First-principles data

With HSE, we obtain for Cr3Au (Cmmm, #65) (remark: not the ground state; doubtful) a volume of 13 Å³ per atom.
Calculations on copper manganese tin sulfide (Cu2MnSnS4) (Fmm2, #42) with r²SCAN yield a volume of 20 Å³ per atom.
Calculations on MgCdSe2 (Cm) with HSE yield a volume of 28 Å³ per atom.
With HSE, we obtain for Pt6Zn3Al2Ga (Cmmm, #65) a volume of 14 Å³ per atom.